First-principles data

Compound  Symmetry  System  Theory  Remark  Result
TaPd$_{3}$  Pmmn  -  PBEsol  -  bulk modulus K 236 GPa
B2 PdCu  Pm-3m  Ag substituting for Pd, 1 in 16  r²SCAN+SOC  -  DOS near E$_{F}$ (about ±0.4 eV) 0.693 states/eV per atom
ordered Mg$_{0.25}$Zn$_{0.625}$Cd$_{0.125}$Se  P1  dopants close together  PBEsol  -  energy of the pair relative to the two isolated defects -0.055 eV
IrAl$_{3}$  P4$_{2}$/mnm  (1 0 0) surface plane, thickness t = 16.3 Å  PBEsol  -  DOS near E$_{F}$ (about ±0.2 eV) 0.400 states/eV per atom
Sr3ZnIn  Cmcm  (001) surface, 8.5 Å film  HSE06  -  workfunction 2.9 eV
ordered Hf$_{0.25}$Zr$_{0.75}$Se$_{2}$  R$\bar{3}$m  neutral lithium interstitial (Li$_\text{i}$), 24-atom cell, μ$_{i}$ = μ$_{i}$(pure element)  rVV10  -  E$_{f}$ -1.7 eV
AlIn$_{4}$GaP$_{4}$As$_{2}$  Cm  -  HSE06  -  mean bond length at the In site for 4-fold coordination 2.558 Å; mean bond length at the Al site for 4-fold coordination 2.456 Å
ordered In$_{0.25}$Ga$_{0.75}$As$_{0.5}$Sb$_{0.5}$  Fmm2  -  PBEsol  -  formation energy from the elements -0.2 eV/atom
MoRuCoSi$_{3}$  R3m  silicon-site aluminum (Al$_\text{Si}$) (next to 4 Co and 6 Si), sublattice concentration 1/18  r2SCAN  -  length of lattice vector a 3.893 Å; lattice constant c 39.90 Å; doped-site bond distance d$_{avg}$, averaged over the 10 nearest neighbours 2.605 Å; volumetric strain based on volume per atom 0.462 %
ordered MgTe$_{0.75}$S$_{0.25}$  Amm2  -  r2SCAN  -  cell volume per atom 32 Å³ per atom
Fe$_{12}$B$_{5}$Si  Immm  -  PBEsol+DMFT  -  largest screened d-shell local moment in the paramagnetic phase 1.261 Bohr magnetons; highest instantaneous on-site magnetic moment of the d electrons 2.112 Bohr magnetons
silicon disulfide  -  (010) slab, ca. 12 Å thick  r2SCAN  -  E$_{vac}$ − E$_{CBM}$ 4.0 eV
Hf2ZrS2Se4  -  neutral Hf vacancy in a sheet, 27-atom cell  HSE06  doubtful: the cell, or its vacuum, may be too small for this result  calculated widest DOS gap near the Fermi level E$_{F}$ 1.272 eV
C$_{2}$BiO$_{3}$  C2/m  neutral vacancy on the oxygen sublattice (V$_\text{O}$) (1-fold site), 36-atom cell, μ$_{i}$ = μ$_{i}$(pure element)  MACE-MPA-0+D3(BJ) (machine-learned potential)  -  E$_{f}$ 3.8 eV
ZnGa$_{4}$Al$_{5}$  P2/m  (1 1 0) surface plane, thickness t = 4.1 Å  LDA  -  workfunction 4.3 eV
Ti2Ru3RhAl2  Pmm2  -  PBEsol  -  DOS near E$_{F}$ (about ±0.4 eV) 0.370 states/eV per atom